Calculated properties

## Co-Ni-Ag compound CoNi12Ag3 [P4/mmm]
DFT-PBEsol results
a-axis length: 3.589 Å
unit-cell parameter c: 14.32 Å
mass per unit volume: 9.780 g cm⁻³
mean distance to the closest neighbouring atom: 2.496 Å